Simulation summary

crystal  symmetry  system  method  result
Mg2Hf2Pt3  R-3m  (10-11) surface, 3.9 Å film  DFT-PBEsol  density of states within about 0.2 eV of the Fermi level 0.409 states/eV per atom
tetragonal Hf3Se(110) surface  I-4  d_slab = 15.3 Å  DFT-HSE06  density of states within about 0.2 eV of the Fermi level 0.599 states/eV per atom
tetragonal TaNbSn  I4mm  -  DFT (LDA)  density of states within about 0.2 eV of the Fermi level 0.483 states/eV per atom; mean Fermi velocity 4.461 10⁵ m/s
orthorhombic Mo2RhNi  Pmmm  -  HISS  density of states within about 0.2 eV of the Fermi level 0.451 states/eV per atom; mean Fermi velocity 5.343 10⁵ m/s
orthorhombic ZrIrP(100) surface  Pnma  d_slab = 9.7 Å  r2SCAN+SOC  density of states within about 0.2 eV of the Fermi level 0.351 states/eV per atom
orthorhombic LaRh6In5(010) surface  Cmmm  d_slab = 20.4 Å  HISS  density of states within about 0.2 eV of the Fermi level 0.339 states/eV per atom
YScAgCu  P4mm  -  DFT-r2SCAN  density of states within about 0.2 eV of the Fermi level 0.638 states/eV per atom; mean Fermi velocity 4.239 10⁵ m/s
monoclinic PtPd4Bi(010) surface  C2/m  d_slab = 8.5 Å  DFT-PBEsol  density of states within about 0.2 eV of the Fermi level 0.968 states/eV per atom